First-principles data

reaction MoCl4(g) + Si2H6(g) → Mo(s) + 2 SiCl2(g) + 3 H2(g) by ωB97M-V with measured sublimation enthalpies (remark: this method missed its lab check) -> heat of reaction at 298 K (ΔH) -1.07 eV